Simulation summary

[DFT (r2SCAN)] SnGe₂Si (R3̄m, no. 166): ΔHf = 0.1 eV per atom
[DFT (r2SCAN)] Sc2GaO4 (C2/m): ΔHf = -3.2 eV per atom
[DFT (r2SCAN)] Ir3Cu5 (P4/nmm): ΔHf = 0.0 eV per atom
[DFT (r2SCAN)] Na2BaBeI6 (Cmc21): ΔHf = -1.4 eV per atom
[r²SCAN+U] LaCo₂AlO₅ (P1, no. 1): ΔHf = -2.6 eV per atom
[DFT (r2SCAN)] TiNbNi₂ (P4/mmm, no. 123): ΔHf = -0.2 eV per atom
[r²SCAN+rVV10] Mg₃VN₂Se₂ (P2₁/c, no. 14): ΔHf = -1.3 eV per atom
[HSEsol] Li₂HgS₂ (P4̄m2, no. 115): ΔHf = -1.0 eV per atom